Computed values

The (100) facet of niobium monoxide (NbO) (space group Pm-3m) was studied in r²SCAN, where its surface energy γ equals 1.67 J/m².
Ba3AgHBrF3 (space group Imm2) was studied in r²SCAN, where its calculated band gap equals 2.42 eV.